First-principles data

Q: What does r2SCAN on HSE06 geometries give for a nitrogen–gallium divacancy (V(N)–V(Ga)) in hexagonal GaN (charge +2, spin 1, about Cs symmetry, nucleus: N with 3 Ga at 1.87 to 1.89 Å, 3.39 Å from the atom with the most spin) (remark: in a test radical the isotropic part was over 25% off the all-electron value)?
A: The a_iso(¹⁴N) is 15.5 MHz and the dipolar hyperfine coupling T of ¹⁴N (A∥ = A_iso + 2T) is 5.04 MHz.

Task: estimate the DD-PBE0 on HSE06 geometries result for a silicon monovacancy in beta-Si3N4 (charge -3, spin 1/2, about Cs symmetry, nucleus: N with 3 Si at 1.72 to 1.78 Å, 2.83 Å from the atom with the most spin).
Answer: a_iso(¹⁴N) 3.67 MHz, dipolar hyperfine coupling T of ¹⁴N (A∥ = A_iso + 2T) 0.82 MHz, e²Qq/h (¹⁴N) -2.75 MHz and integrated spin magnetization in the atom's Voronoi volume 0.013 electrons

Q: What does r2SCAN on HSE06 geometries give for a nitrogen–aluminum divacancy (V(N)–V(Al)) in wurtzite AlN (charge +3, spin 3/2, about Cs symmetry, nucleus: N with 3 Al at 1.88 to 1.90 Å, with the most spin, mean of 3 alike) (remark: a state with opposed spins is lower; the ground state is unsure; in a test radical the isotropic part was over 25% off the all-electron value)?
A: The a_iso(¹⁴N) is 16.4 MHz and the dipolar hyperfine coupling T of ¹⁴N (A∥ = A_iso + 2T) is 12.4 MHz.